First-principles data

Crystal	Space group	Case	Theory	Calculated electronic band gap [eV]
LaYO₃	#156	+1.5% strain along the [0001] axis, no transverse cell relaxation	DFT (PBE)	4.04